{"formula": "Ag3Bi", "sg": "Pm-3m", "xc": "LAK", "remark": "doubtful", "mean Fermi speed [10⁵ m/s]": 10.14}
{"formula": "cubic lanthanum dihydride", "case": "+1.5% uniaxial strain along [001]", "xc": "PBEsol", "lowest optical phonon frequency at Γ (imaginary shown as negative) [cm^-1]": 833.1}
{"formula": "SrCd4S5", "sg": "R-3m", "case": "at 6 GPa", "xc": "PBEsol", "unit cell dimension a [Å]": 3.837, "cell parameter along the c axis [Å]": 46.15, "calculated density [g/cm3]": 5.907, "average nearest-neighbour interatomic distance [Å]": 2.676, "shortest S–X distance (X in the first shell) [Å]": 2.646, "d_max from S to its first coordination shell [Å]": 2.838}
{"formula": "half-Heusler CoMnSb", "xc": "r2SCAN", "N(E) within ~0.2 eV of E_F [states/eV per atom]": 0.560, "mean Fermi speed [10⁵ m/s]": 3.638, "spin polarization near the Fermi level [%]": 72.75, "maximum spin magnetic moment on a single atom [μ_B]": 3.459}
{"formula": "LiAlI4 (lithium tetraiodoaluminate)", "case": "2D form, on the lattice of LiFeI4", "xc": "PBE", "electron affinity (EA) [eV]": 4.18}
{"formula": "AlNbO4 (aluminum niobate)", "sg": "Imm2", "case": "+1% biaxial strain in the (001) plane", "xc": "GLLB-SC", "theoretical band gap E_g [eV]": 6.35}
{"formula": "SrHfTa2O8", "sg": "Cm", "xc": "PBEsol", "volume per atom [Å3/atom]": 13.5}
{"formula": "Ag2AuSn", "sg": "P3m1", "xc": "PBEsol", "calculated density [g/cm3]": 11.70, "average nearest-neighbour interatomic distance [Å]": 2.885, "unit cell dimension a [Å]": 3.031, "cell parameter along the c axis [Å]": 9.479, "average distance from the Au site to its 12 nearest neighbors [Å]": 2.986}
{"formula": "Sr2Zr2Sb3Cl3", "sg": "Amm2", "xc": "PBE", "volume per atom [Å3/atom]": 31.6}
{"formula": "NaCrN2", "sg": "I-42d", "case": "-1.6% biaxial strain in the (001) plane", "xc": "AM05", "N(E) within ~0.2 eV of E_F [states/eV per atom]": 0.534, "spin polarization near the Fermi level [%]": 6.13, "maximum spin magnetic moment on a single atom [μ_B]": 0.660}
{"formula": "NaCuTaNbO6", "sg": "R3", "xc": "LDA", "volume per atom [Å3/atom]": 11.0}
{"formula": "CdZnO2", "sg": "R3m", "xc": "SevenNet-0 (machine-learned potential)", "Voigt–Reuss–Hill shear modulus [GPa]": 25.62, "polycrystalline Young's modulus (Hill) [GPa]": 71.16, "elastic stiffness coefficient c11 [GPa]": 144.2, "elastic stiffness coefficient c12 [GPa]": 79.65, "elastic stiffness coefficient c13 [GPa]": 81.87, "elastic stiffness coefficient c33 [GPa]": 195.3}